When Mg₂AgZn₂Hg [C2/m] is calculated with PBEsol, the min. Mg–1NN distance is 3.067 angstrom and the distance from Mg to its farthest first-shell neighbor is 3.304 angstrom.
When MgPb₃Sn₂Se₆ [P3m1] (strained +5.4% in shear between [11-20] and [1-100]) is calculated with r2SCAN, the min. Mg–1NN distance is 2.728 angstrom.